First-principles data

In1 Mg1 Pd1 Sc1 (space group F$\bar{4}$3m, #216)
functional: r²SCAN
In 5p electron count per atom (filled states): 3.0
DOS-weighted average of E − E$_F$ over occupied In 5p states: -2.50 eV

PdCu14Ge (space group Amm2)
functional: r²SCAN
Ge 4p electron count per atom (filled states): 3.3
DOS-weighted average of E − E$_F$ over occupied Ge 4p states: -4.63 eV